HSE12 run on Ca7Sr (space group Fm-3m, #225), point defect K_Sr, 1 out of 4 finished: electronic density of states near the Fermi level (within about 0.4 eV) = 0.853 states/eV per atom
N12 run on In3Hf5 (space group Cmmm, #65), point defect B_i[0], cell size N_atoms = 32 finished: electronic density of states near the Fermi level (within about 0.4 eV) = 0.790 states/eV per atom
PBEsol run on NbS (space group P-3m1), C substituting for S, 1 in 18 finished: electronic density of states near the Fermi level (within about 0.4 eV) = 0.598 states/eV per atom
r2SCAN run on Pd6Sr2Ge3 (space group P31m, #157) finished: electronic density of states near the Fermi level (within about 0.4 eV) = 0.470 states/eV per atom